Simulation summary

## α-cristobalite SiO2(101) with 4.9 single silanols per nm², band of the torsion of OH bonded to B (mixed with the torsion of OH bonded to Si; the higher in wavenumber of 2 such; one mode per cell) at the reacting site before the step B-O-H* + Hf(NMe2)4 → B-O-Hf(NMe2)3* + HNMe2 (earlier: BCl3 binds at O-H and loses Cl as HCl, then H2O replaces the grafted group's Cl with OH, releasing HCl (twice)), 1.6 nm² cell
rev-vdW-DF2 results
remark: such values missed their lab check in r2SCAN+rVV10
harmonic frequency: 544 cm⁻¹